According to HSE06 on r2SCAN geometries, an O atom (bonded to 1 In, 2 Ga and 1 Zn at 1.84 to 2.41 Å) in low-density non-crystalline InGaZnO$_4$ (mass density 5.53 g/cm³) (no defects, quench #1) (remark: such values missed their lab check; a learned potential made the glass) has a quadrupole coupling C_Q of ¹⁷O of -3.64 MHz.